DFT results

Compound	Symmetry	Case	Functional	Result
Ge2CO2	I-4m2	-	GW (G₀W₀@PBE)	calculated band gap 2.66 eV
CuPt-ordered GaAlAs2	R3m	+1.5% uniaxial strain along [0001]	PBEsol	unit-cell edge length a 4.011 Å; unit-cell parameter c 19.99 Å; density 4.410 g/cm^3; average nearest-neighbour interatomic distance 2.466 Å; minimum distance from As to its nearest neighbors 2.462 Å; longest As bond length in the first coordination shell 2.486 Å